## CuAlSTe (No. 24)
PET-OMAD-S (machine-learned potential) results
atomic volume: 22 Å3/atom

## CuAuO2 (No. 166)
PBEsol results
ρ: 8.668 g/cc
nearest-neighbor distance averaged over all atoms: 1.886 Å
a: 3.479 Å
lattice constant c: 16.04 Å
average distance from the Au site to its 6 nearest neighbors: 2.197 Å

## Hf2TiTe6 (No. 164)
rVV10 results
mean density of states in a window of roughly ±0.2 eV centred on EF: 0.399 states/eV per atom

## YNiAs (No. 186), using the YPdAs cell parameters
HSE06 results
remark: doubtful
mean density of states in a window of roughly ±0.2 eV centred on EF: 0.282 states/eV per atom

## Ta2Zr2MoP5 (No. 187)
PET-OMat-S (machine-learned potential) results
atomic volume: 17 Å3/atom

## V5Pt (No. 65)
r2SCAN results
Debye temperature derived from elastic moduli: 405.0 K

## WRuAl2 (No. 40)
r2SCAN results
remark: doubtful
mean density of states in a window of roughly ±0.2 eV centred on EF: 0.513 states/eV per atom

## Ga2AlB2Sb5 (No. 160)
PET-OMAD-S (machine-learned potential) results
remark: without LO-TO splitting
highest optical phonon frequency at Γ: 566 cm^-1